formula & case & method & result \\
\hline
Si(100)-(2×1), with one F on each dimer atom & etch step (*Si)2(*SiF)Si• + CH2F2(g) → (*Si)2(*SiF)SiF + CH2F(g) (the dangling bond taking F from CH2F2), 1.18 nm² cell & r2SCAN+rVV10 & change in the cell's outward dipole (at the transition state, from the surface before the step) 0.62 e Å; Hirshfeld charge of the reacting Si atom (at the transition state) 0.09 e; Hirshfeld charge of the reacting C atom (at the transition state) 0.16 e; Hirshfeld charge of the reacting F atom (at the transition state) -0.10 e; change in the cell's outward dipole (after the step, with any gaseous product gone, from the surface before the step) -0.12 e Å \\
hydroxylated α-cristobalite SiO2(101) (4.9 OH/nm², single silanols) & etch step (*O)2SiF2 + PF3(g) → (*O)SiF3 + *OPF2 (PF3 breaking the Si-O back bond; once the site has reacted with 1 HF), 1.63 nm² cell & r2SCAN+rVV10 & change in the cell's outward dipole (with the products adsorbed, from the surface before the step) 0.01 e Å \\